formula	symmetry	case	theory	remark	result	expt.
Au₁₂Cu₃Zn	P4/mmm	-	r2SCAN+SOC	-	formation energy -0.06 eV/atom	-
Ge₃Se₄TeY₈	R3̄m	neutral native yttrium interstitial, 32-atom host supercell	DFT-r2SCAN	-	electronic DOS in a window of about ±0.4 eV centered on the Fermi energy 0.309 states/eV per atom	-
ordered Sr₂InAu₃Sn₃.₅Ge₀.₅	I4̄2m	-	DFT-PBEsol	-	cell volume per atom 24.7 A^3/atom	-
VRh2Ga	I4/mmm	neutral V vacancy, 32-atom cell	DFT-PBEsol	-	electronic DOS in a window of about ±0.4 eV centered on the Fermi energy 0.774 states/eV per atom; net spin magnetisation per cell 0.000 μB; largest local spin magnetic moment μ_spin 0.000 μB	-
CaInMg	I4/mmm	silver atom occupying a magnesium lattice site, 1-in-10 replacement	DFT-HSE06	-	ΔE_sub 0.05 eV	-
Fe4S2TeSe	P4mm	-	PBEsol+DMFT	-	max. long-lived d moment (PM state) 0.361 μB; maximum instantaneous local moment of a d shell 1.835 μB; quasiparticle mass enhancement 1.570	-
α-titanium(101̄1) surface	-	slab thickness = 19.8 Å	DFT (LDA)	doubtful: it includes the strain energy of another functional's geometry	E_surf 2.15 J/m²	Ti (P63/mmc): mean surface energy = 1.7 J/m²
Ti4P5	I4/m	-	DFT-r2SCAN	-	unit cell dimension a 7.792 Å; lattice parameter c 4.961 Å; density 3.819 g/cm3; mean NN distance 2.460 Å; average distance from Ti to its 6 nearest neighbors 2.481 Å	-
ClInK₆Te₄	P6₃mc	iodine atom occupying a tellurium lattice site (4-fold site), 1-in-8 replacement	DD-PBE0	-	calculated widest band gap in the vicinity of the Fermi level 1.714 eV; calculated gap between the highest occupied and lowest unoccupied levels 1.394 eV; net spin magnetisation per cell 1 μB; largest local spin magnetic moment μ_spin 0.245 μB	-
In₃Se₂(100) surface	Fdd2	slab thickness = 9.1 Å	DFT-HSE06	-	calculated band gap E_g 0.00 eV	-
MoN₂Zr	R3̄	neutral vacancy on the zirconium sublattice (site 2 of 2), 48-atom host supercell	v2-sregTM	-	electronic DOS in a window of about ±0.4 eV centered on the Fermi energy 0.351 states/eV per atom	-
Pb2CdSTe2	P-3m1	(11-20) surface, 8.7 Å film	DFT-HSE06	-	mean NN distance 2.791 Å; film thickness (nucleus to nucleus) 7.851 Å; separation of the closest pair of atoms 2.698 Å	-
AgF₂Rb	R3̄m	neutral vacancy on the rubidium sublattice, 28-atom host supercell	AM05	-	calculated widest band gap in the vicinity of the Fermi level 2.495 eV; calculated gap between the highest occupied and lowest unoccupied levels 0.000 eV	-
CoFeNi₄(110) surface	Pmm2	slab thickness = 4.0 Å	SOGGA	doubtful	spin polarisation near the Fermi level -71.08 %	-
La₃NiPd₂Sn₃(101̄0) surface	P6̄2m	slab thickness = 19.7 Å	optPBE-vdW	-	WF 3.01 eV	-
Br₆CdV₂	C2/m	two-dimensional (2D) nanosheet, thickness of 2 layers	rVV10	not the ground state	CBM depth below vacuum 4.02 eV	-